Ag [Fm-3m], at 5 GPa | SCC-DFTB (tight binding) | density of states within about 0.2 eV of the Fermi level 0.325 states/eV per atom | mean Fermi velocity 11.93 10⁵ m/s
ordered Ta0.5Nb0.5C [P-6m2, hexagonal] | DFT-PBE | density of states within about 0.2 eV of the Fermi level 0.844 states/eV per atom | mean Fermi velocity 3.439 10⁵ m/s
AlNbN2 [P3m1, trigonal] | DFT-PBE | density of states within about 0.2 eV of the Fermi level 0.453 states/eV per atom | mean Fermi velocity 3.009 10⁵ m/s
Al2CuPt [P4/mmm, tetragonal] | DFT-PBEsol | density of states within about 0.2 eV of the Fermi level 0.250 states/eV per atom | mean Fermi velocity 10.19 10⁵ m/s | shear modulus (Hill average) 49.30 GPa | Young's modulus (Hill average) 134.7 GPa | elastic constant C11 258.1 GPa | elastic constant C12 86.29 GPa
GaLiGe [P6_3mc, hexagonal] | DFT-PBE (remark: doubtful) | density of states within about 0.2 eV of the Fermi level 0.063 states/eV per atom
TaMoCN [P3m1, trigonal] | WC | density of states within about 0.2 eV of the Fermi level 0.401 states/eV per atom | mean Fermi velocity 3.313 10⁵ m/s
TaAl [P-3m1] | DFT (LDA) | density of states within about 0.2 eV of the Fermi level 0.602 states/eV per atom | mean Fermi velocity 4.234 10⁵ m/s
rutile iridium(IV) oxide | DFT-PBE | density of states within about 0.2 eV of the Fermi level 0.512 states/eV per atom
AuBe [Pm-3m, cubic] | MS2 | density of states within about 0.2 eV of the Fermi level 0.230 states/eV per atom | mean Fermi velocity 13.34 10⁵ m/s
W2Mo [P-3m1, trigonal] | DFT (LDA) | density of states within about 0.2 eV of the Fermi level 0.509 states/eV per atom | mean Fermi velocity 7.838 10⁵ m/s
PdHf2 [I4/mmm, tetragonal], on the lattice of Hf2Au | RPBE | density of states within about 0.2 eV of the Fermi level 0.803 states/eV per atom | mean Fermi velocity 3.688 10⁵ m/s
CsCl-type InLa [Pm-3m, cubic] | DFT (LDA) | density of states within about 0.2 eV of the Fermi level 0.635 states/eV per atom | mean Fermi velocity 3.149 10⁵ m/s
CuIrTa2 [I4/mmm, tetragonal] | DFT (LDA) | density of states within about 0.2 eV of the Fermi level 0.721 states/eV per atom | mean Fermi velocity 4.623 10⁵ m/s
MoTaN2 [P6_3/mmc, hexagonal] | RPBE | density of states within about 0.2 eV of the Fermi level 0.282 states/eV per atom
Ti2CGe MAX phase, +1.5% uniaxial strain along [0001] | DFT-PBEsol (remark: doubtful) | density of states within about 0.2 eV of the Fermi level 0.391 states/eV per atom
hcp calcium metal [P6_3/mmc, hexagonal], started as Cmcm | DFT (LDA) | density of states within about 0.2 eV of the Fermi level 1.200 states/eV per atom | mean Fermi velocity 2.822 10⁵ m/s | Drude plasma energy (mean over directions) 2.864 eV | Drude plasma energy (in the basal plane) 2.612 eV | Drude plasma energy (along c) 3.311 eV | resistivity times mean free path, ρλ (mean over directions) 22.09 10⁻¹⁶ Ω m²
VAl3 (vanadium trialuminide) [I4/mmm, tetragonal], on the lattice of NbAl3 | DFT-PBE | density of states within about 0.2 eV of the Fermi level 0.235 states/eV per atom | mean Fermi velocity 2.029 10⁵ m/s
W3Mo2 [I4/mmm] | revPBE | density of states within about 0.2 eV of the Fermi level 0.509 states/eV per atom
VNb2CN2 [I4/mmm], on the lattice of ZrNb2CN2 | r2SCAN+D3(BJ)+SOC | density of states within about 0.2 eV of the Fermi level 0.551 states/eV per atom
Na [Fm-3m] | DFT-PBE | density of states within about 0.2 eV of the Fermi level 0.458 states/eV per atom | mean Fermi velocity 10.65 10⁵ m/s | Drude plasma energy (mean over directions) 6.047 eV | resistivity times mean free path, ρλ (mean over directions) 13.94 10⁻¹⁶ Ω m² | energy relative to the bcc structure -3.97 meV/atom; vs experimental value: Na (bcc, Im-3m): plasma energy = 5.71 eV (optical)
NiAl3 (nickel trialuminide) [P-6m2, hexagonal], on the lattice of AgAl3 | DFT-PBEsol (remark: doubtful) | density of states within about 0.2 eV of the Fermi level 0.594 states/eV per atom | mean Fermi velocity 5.687 10⁵ m/s
InBP2 [P3m1, trigonal] | DFT-PBEsol | density of states within about 0.2 eV of the Fermi level 0.142 states/eV per atom | shear modulus (Hill average) 42.83 GPa | Young's modulus (Hill average) 110.5 GPa | elastic constant C11 123.2 GPa | elastic constant C12 53.24 GPa | elastic constant C13 54.51 GPa
B2 CoAl [Pm-3m], +2% uniaxial strain along [001] | DFT (LDA) | density of states within about 0.2 eV of the Fermi level 0.430 states/eV per atom
TiMoN [I41md] | DFT-PBE | density of states within about 0.2 eV of the Fermi level 0.824 states/eV per atom